reactant-side complex (gas-phase oxidative addition, IrCl(CO)2 + H2O → IrH(OH)Cl(CO)2), S = 0
functional: ωB97X-D3(BJ)
S − S(separated reactants) at 298 K and 1 bar: -150.5 J/(mol K)
overall charge on the first reactant's atoms by Hirshfeld (stockholder) partitioning: -0.21 e

reactant complex of the gas-phase oxidative addition MoCp2 + SiH4 → MoH(SiH3)Cp2, S = 1
functional: ωB97X-D3(BJ)
S − S(separated reactants) at 298 K and 1 bar: -98.9 J/(mol K)
overall charge on the first reactant's atoms by Hirshfeld (stockholder) partitioning: 0.02 e
net spin population (α − β) on the first reactant moiety: 1.99

intermediate in the gas-phase ligand-exchange reaction B(CH3)3 + BH3 → BH(CH3)2 + BH2CH3, S = 0, new bonds formed and old bonds not yet broken
functional: ωB97X-D3(BJ)
S − S(separated reactants) at 298 K and 1 bar: -161.4 J/(mol K)
additional inter-reactant B–B bond distance: 1.80 Å
Mayer bond order (MBO) of the additional B···B interaction between the reactants: 0.34
overall charge on the first reactant's atoms by Hirshfeld (stockholder) partitioning: 0.10 e

intermediate of the gas-phase ligand exchange Mo(CH2CHCH2)Cp(CO)2 + Al(CH3)3 → Mo(CH2CHCH2)(CH3)(CO)2 + Al(CH3)2Cp, S = 0, new bonds formed and old bonds not yet broken
functional: ωB97X-D3(BJ)
S − S(separated reactants) at 298 K and 1 bar: -207.8 J/(mol K)
additional inter-reactant Mo–Al bond distance: 2.68 Å
MBO of the extra Mo–Al bond between the two reactants: 0.24
additional inter-reactant Mo–C bond distance: 2.56 Å
MBO of the extra Mo–C bond between the two reactants: 0.32
overall charge on the first reactant's atoms by Hirshfeld (stockholder) partitioning: 0.08 e

exit-channel complex of the gas-phase InF3 + SiH4 → In(SiH3)F2 + HF silylation, S = 0
functional: ωB97X-D3(BJ)
S − S(separated reactants) at 298 K and 1 bar: -105.8 J/(mol K)
additional inter-reactant F–H bond distance: 1.43 Å
MBO of the extra F–H bond between the two reactants: 0.21
overall charge on the first reactant's atoms by Hirshfeld (stockholder) partitioning: -0.22 e

intermediate of the gas-phase protolysis Pt(MeCp)(CH3)3 + HCOOH → Pt(HCOO)(MeCp)(CH3)2 + CH4, singlet state, with the old Pt-C and the new H-C as its only reacting bonds
functional: ωB97X-D3(BJ)
S − S(separated reactants) at 298 K and 1 bar: -167.7 J/(mol K)
additional inter-reactant Pt–H bond distance: 1.90 Å
MBO of the extra Pt–H bond between the two reactants: 0.19
overall charge on the first reactant's atoms by Hirshfeld (stockholder) partitioning: 0.62 e

reactant complex of the gas-phase abstraction Ni(dmap)2 + OH → Ni(CH3N(CH3)CH2C(CH3)O)(dmap) + H2O, doublet; dmap: 1-dimethylamino-2-propoxide
functional: ωB97X-D3(BJ)
S − S(separated reactants) at 298 K and 1 bar: -147.7 J/(mol K)
additional inter-reactant Ni–O bond distance: 1.90 Å
MBO of the extra Ni–O bond between the two reactants: 0.83
overall charge on the first reactant's atoms by Hirshfeld (stockholder) partitioning: 0.29 e
net spin population (α − β) on the first reactant moiety: 0.80

reactant complex of the gas-phase reaction HfCpCl3 + cyclo[NHSiH2NHSiH2] → Hf(cyclo[NSiH2NHSiH2])Cl3 + CpH, singlet; second reactant: a molecular model of a silazane ring of two Si; surface modeled: silicon nitride
functional: ωB97X-D3(BJ)
remark: a structure keeps a stray imaginary mode
S − S(separated reactants) at 298 K and 1 bar: -186.9 J/(mol K)

product complex (PC) for the ligand exchange Nb(CH3O)5(g) + Al(CH3)3(g) → Nb(CH3O)4(CH3)(g) + Al(CH3O)(CH3)2(g), S = 0
functional: ωB97X-D3(BJ)
S − S(separated reactants) at 298 K and 1 bar: -207.6 J/(mol K)
additional inter-reactant O–Al bond distance: 1.83 Å
MBO of the extra O–Al bond between the two reactants: 0.63
overall charge on the first reactant's atoms by Hirshfeld (stockholder) partitioning: 0.19 e

intermediate in the Ir(SiH3)Cl2 + HCl channel of the gas-phase IrCl3 + SiH4 reaction, triplet, whose only reacting bonds are the old Ir-Cl and the new Ir-Si
functional: ωB97X-D3(BJ)
S − S(separated reactants) at 298 K and 1 bar: -133.8 J/(mol K)
additional inter-reactant Ir–H bond distance: 1.58 Å
MBO of the extra Ir–H bond between the two reactants: 0.72
overall charge on the first reactant's atoms by Hirshfeld (stockholder) partitioning: -0.14 e
net spin population (α − β) on the first reactant moiety: 1.96

reactant complex of the gas-phase oxidative addition Rh(acac)(cod) + HI → RhH(acac)(cod)I, singlet; acac: acetylacetonate, cod: 1,5-cyclooctadiene
functional: ωB97X-D3(BJ)
S − S(separated reactants) at 298 K and 1 bar: -140.7 J/(mol K)
overall charge on the first reactant's atoms by Hirshfeld (stockholder) partitioning: 0.12 e

product complex (PC) for the ligand exchange PtCl2(CO)2(g) + BH3(g) → PtHCl(CO)2(g) + BH2Cl(g), S = 0
functional: ωB97X-D3(BJ)
S − S(separated reactants) at 298 K and 1 bar: -131.4 J/(mol K)
additional inter-reactant Cl–B bond distance: 2.05 Å
MBO of the extra Cl–B bond between the two reactants: 0.63
overall charge on the first reactant's atoms by Hirshfeld (stockholder) partitioning: 0.23 e

reactant complex of the gas-phase reaction Hf(CH3)2Cp2 + Si(O)(OSiH3)3 → Hf(CH2)(CH3)Cp2 + Si(OH)(OSiH3)3, doublet; second reactant: a molecular model of a non-bridging oxygen, which is an Si-O radical; surface modeled: silica
functional: ωB97X-D3(BJ)
S − S(separated reactants) at 298 K and 1 bar: -220.9 J/(mol K)
additional inter-reactant C–O bond distance: 2.23 Å
MBO of the extra C–O bond between the two reactants: 0.34
overall charge on the first reactant's atoms by Hirshfeld (stockholder) partitioning: 0.43 e
net spin population (α − β) on the first reactant moiety: 0.54

product complex (PC) for the ligand exchange TiF4(g) + Al(C2H5)3(g) → Ti(C2H5)F3(g) + Al(C2H5)2F(g), S = 0
functional: ωB97X-D3(BJ)
S − S(separated reactants) at 298 K and 1 bar: -170.9 J/(mol K)
additional inter-reactant F–Al bond distance: 1.83 Å
MBO of the extra F–Al bond between the two reactants: 0.56
overall charge on the first reactant's atoms by Hirshfeld (stockholder) partitioning: -0.20 e

post-reaction complex of the gas-phase protolysis InF3 + HCl → InClF2 + HF, S = 0
functional: ωB97X-D3(BJ)
S − S(separated reactants) at 298 K and 1 bar: -118.5 J/(mol K)
additional inter-reactant F–H bond distance: 1.56 Å
MBO of the extra F–H bond between the two reactants: 0.15
overall charge on the first reactant's atoms by Hirshfeld (stockholder) partitioning: 0.02 e

product complex for the gas-phase abstraction reaction AlH(CH3)2 + NH2 → Al(CH3)2 + NH3, S = 1/2
functional: ωB97X-D3(BJ)
S − S(separated reactants) at 298 K and 1 bar: -144.6 J/(mol K)
additional inter-reactant Al–N bond distance: 2.10 Å
MBO of the extra Al–N bond between the two reactants: 0.45
overall charge on the first reactant's atoms by Hirshfeld (stockholder) partitioning: -0.14 e
net spin population (α − β) on the first reactant moiety: 0.95

prereaction complex for the insertion SiH2Cl2(g) + SiH2(g) → SiH3SiHCl2(g), S = 0
functional: ωB97X-D3(BJ)
S − S(separated reactants) at 298 K and 1 bar: -136.1 J/(mol K)
additional inter-reactant Cl–Si bond distance: 2.49 Å
MBO of the extra Cl–Si bond between the two reactants: 0.42
overall charge on the first reactant's atoms by Hirshfeld (stockholder) partitioning: 0.17 e

the reactant complex of the gas-phase abstraction NbF5 + SiH3 → NbF4 + SiH3F, doublet
functional: ωB97X-D3(BJ)
S − S(separated reactants) at 298 K and 1 bar: -127.7 J/(mol K)
additional inter-reactant Nb–Si bond distance: 3.04 Å
MBO of the extra Nb–Si bond between the two reactants: 0.37
overall charge on the first reactant's atoms by Hirshfeld (stockholder) partitioning: -0.17 e
net spin population (α − β) on the first reactant moiety: 0.30

reactant complex of the gas-phase abstraction Ir(MeCp)(chd) + CH3 → Ir(cyclo[C(CH2)CHCHCHCH])(chd) + CH4, doublet; chd: 1,3-cyclohexadiene
functional: ωB97X-D3(BJ)
S − S(separated reactants) at 298 K and 1 bar: -104.1 J/(mol K)
overall charge on the first reactant's atoms by Hirshfeld (stockholder) partitioning: 0.00 e
net spin population (α − β) on the first reactant moiety: 0.02

product complex (PC) for the ligand exchange NbCl5(g) + Al(C2H5)3(g) → Nb(C2H5)Cl4(g) + Al(C2H5)2Cl(g), S = 0
functional: ωB97X-D3(BJ)
S − S(separated reactants) at 298 K and 1 bar: -188.3 J/(mol K)
additional inter-reactant Nb–H bond distance: 2.37 Å
MBO of the extra Nb–H bond between the two reactants: 0.13
additional inter-reactant Cl–Al bond distance: 2.30 Å
MBO of the extra Cl–Al bond between the two reactants: 0.58
overall charge on the first reactant's atoms by Hirshfeld (stockholder) partitioning: 0.05 e

product complex of the gas-phase reaction C6H5NH2 + Si(OH)3(Si(OH)3) → SiH(OH)3 + Si(OH)3(NHC6H5), singlet; second reactant: a molecular model of an oxygen vacancy, which is an Si-Si bond; surface modeled: silica
functional: ωB97X-D3(BJ)
S − S(separated reactants) at 298 K and 1 bar: -191.7 J/(mol K)
overall charge on the first reactant's atoms by Hirshfeld (stockholder) partitioning: -0.17 e

product complex for the gas-phase abstraction reaction RhCl3 + SiCl3 → RhCl2 + SiCl4, S = 1/2
functional: ωB97X-D3(BJ)
remark: a ground state's spin is unsure
S − S(separated reactants) at 298 K and 1 bar: -176.9 J/(mol K)

product complex (PC) for the ligand exchange RhCl3(g) + AlI3(g) → RhCl2I(g) + AlClI2(g), S = 0
functional: ωB97X-D3(BJ)
remark: a ground state's spin is unsure
S − S(separated reactants) at 298 K and 1 bar: -186.6 J/(mol K)

the reactant complex of the gas-phase ligand exchange Pt(CH3)2(cod) + AlH3 → PtH(CH3)(cod) + AlH2(CH3), singlet; cod: 1,5-cyclooctadiene
functional: ωB97X-D3(BJ)
S − S(separated reactants) at 298 K and 1 bar: -148.5 J/(mol K)
additional inter-reactant Pt–Al bond distance: 2.63 Å
MBO of the extra Pt–Al bond between the two reactants: 0.42
overall charge on the first reactant's atoms by Hirshfeld (stockholder) partitioning: 0.34 e